Compound; Symmetry; Case; Theory; Remark; DOS within ~0.4 eV of E_F [states/eV per atom]
Pd4Ga19Pb; P4/m; -; PBEsol; doubtful; 0.262
CuO; P42/mmc; -; PBE; -; 0.562
SnSiGe2; R3m; In substituting for Si, 1 in 7; PBE; doubtful; 0.136
AlCHfNb; #187; zirconium at the niobium position (Zr(Nb)) (site 1 of 2), with 8.33% zirconium; PBE; -; 0.324